Calculations on O trapped at a vacancy in Ir in Fm-3m (O next to 3 Ir) with r2SCAN meta-GGA yield a shortest oxygen-iridium distance of 2.00 Å and an O offset from the closest perfect-lattice Ir position (a vacancy) of 1.11 Å.